{"formula": "orthorhombic intermetallic AgAu4Al", "sg": "Cmmm", "xc": "r2SCAN", "Fermi-level DOS including spin-orbit effects [per eV per atom]": 0.30}
{"formula": "Fe3CrV2(PO4)6", "sg": "P1", "xc": "HSE06", "magnitude of the largest Fe magnetic moment within atomic spheres [μ_B]": 4.02, "magnitude of the largest Cr magnetic moment within atomic spheres [μ_B]": 2.39, "magnitude of the largest V magnetic moment within atomic spheres [μ_B]": 1.60}
{"formula": "tetragonal LaIrPH", "sg": "P4/nmm", "xc": "r2SCAN", "Ir–P nearest-neighbor distance [Å]": 2.39, "La–H nearest-neighbor distance [Å]": 2.49}
{"formula": "Sc4Co", "sg": "I4/m", "xc": "r2SCAN", "Sc–Co nearest-neighbor distance [Å]": 2.72}
{"formula": "cubic intermetallic La3Ni3Bi4", "sg": "I-43d", "xc": "r2SCAN", "Ni–Bi nearest-neighbor distance [Å]": 2.75, "La–Ni nearest-neighbor distance [Å]": 3.05}
{"formula": "LiDyGe", "sg": "P-62m", "xc": "r2SCAN", "CIELAB lightness L*": 76, "CIELAB a*": 1, "b* value": -3, "CIELAB chroma": 3}
{"formula": "trigonal RbGaAl2I8 (rubidium gallium aluminum iodide)", "sg": "P-3", "xc": "r2SCAN+rVV10", "4p orbital population per Rb atom (occupied states)": 6.0, "normalized first moment of the occupied Rb 4p projected density of states about the VBM [eV]": -10.95, "4s orbital population per Ga atom (occupied states)": 1.9, "normalized first moment of the occupied Ga 4s projected density of states about the VBM [eV]": -3.28, "4p orbital population per Ga atom (occupied states)": 1.1, "3p orbital population per Al atom (occupied states)": 1.8}
{"formula": "monoclinic BiNiF5 (bismuth nickel fluoride)", "sg": "C2/c", "xc": "r2SCAN+U", "V/N [Å3/atom]": 15.2}
{"formula": "cubic Fr2RbIrF6 (francium rubidium iridium fluoride)", "sg": "Fm-3m", "xc": "r2SCAN", "avg. Bader charge (Fr) [e]": 0.94, "avg. Bader charge (Rb) [e]": 0.90, "avg. Bader charge (Ir) [e]": 1.70, "avg. Bader charge (F) [e]": -0.75}
{"formula": "monoclinic Fe2P2O7", "sg": "P2_1/c", "xc": "r2SCAN+U", "pressure coefficient of the band gap dE_g/dP [meV/GPa]": -18.3, "calculated derivative of the band gap with respect to ln V [eV]": 1.72, "calculated derivative of the smallest direct gap with respect to ln V [eV]": 1.49, "d ln M/d ln V": 0.04, "bulk modulus [GPa]": 94.0}
{"formula": "monoclinic Li3TbEr2Se6 (lithium terbium erbium selenide)", "sg": "C2/m", "xc": "HSE06", "remark": "4f levels left out", "calculated band gap [eV]": 2.39}
{"formula": "Ho3CuSnS7", "sg": "P63", "xc": "r2SCAN", "bulk modulus [GPa]": 67}
{"formula": "C7H10N2O6", "sg": "P21", "xc": "r2SCAN+rVV10 shifted to the HSE06 gap", "RI (long-wavelength limit)": 1.63, "electronic dielectric constant": 2.64, "real refractive index (589 nm)": 1.65, "long-wavelength birefringence": 0.204, "589 nm birefringence": 0.216, "Vd": 47}
{"formula": "trigonal K2ThI6 (potassium thorium iodide)", "sg": "P-31m", "xc": "r2SCAN+rVV10", "Th NQCC (absolute value) [MHz]": 67.3, "Th NQR frequency ν_NQR (highest line) [MHz]": 20.2, "Vzz(I) [×10²¹ V/m²]": 10.8, "I-site field-gradient asymmetry parameter": 0.10, "I NQCC (absolute value) [MHz]": 180, "I NQR frequency ν_NQR (highest line) [MHz]": 53.9}
{"formula": "tetragonal intermetallic Pd2AuBi2", "sg": "P4/mbm", "xc": "r2SCAN", "V/N [Å3/atom]": 21.0}
{"formula": "KMgP3O9", "sg": "R3", "xc": "r2SCAN", "r2SCAN band gap without spin-orbit coupling [eV]": 6.40}